Simulation summary

| compound | space group | system | functional | result |
|---|---|---|---|---|
| (311) cubic CrRh3 surface | Pm-3m, cubic | 4.5 Å slab | PBEsol+SOC | density of states within about 0.2 eV of the Fermi level 1.233 states/eV per atom; largest spin moment on one atom 1.025 μB; largest orbital moment on one atom, in size 0.016 μB |
| Pt8Ni | I4/mmm | (001) surface, 7.7 Å film | r²SCAN | surface energy 2.1 J/m2 |
| orthorhombic indium monoantimonide | Cmcm, orthorhombic | In-site Ga (site 1 of 2), doped with 16.7% gallium | r²SCAN | density of states within about 0.4 eV of the Fermi level 0.373 states/eV per atom |
| (100) tetragonal Cs2SnCl4Br2 surface | I4/mmm, tetragonal | 15.0 Å slab | PBEsol | ionization energy 6.9 eV |